DFT results

formula  case  method  remark  pre-modification ⟨ICOHP(O–La)⟩ over unbroken backbonds of outward-displaced surface O coordinated by 1 added H [eV]  ⟨ICOHP⟩ of intact O–La back bonds after modification (lifted surface O carrying 1 added H) [eV]
rearranged form of fluorinated hexagonal La2O3(0001), with F, after adsorbing 1.7 HF per nm²  1.20 nm² supercell  r2SCAN+rVV10  a rebuilt layer, which a real surface needn't reach; from a provisional projection  -4.11  -3.41